Computed values

Compound	Space group	System	Method	net spin magnetic moment per atom [μ_B/atom]
Ge0.875Rh0.125Se	Pnma	random alloy	r2SCAN+rVV10	0.00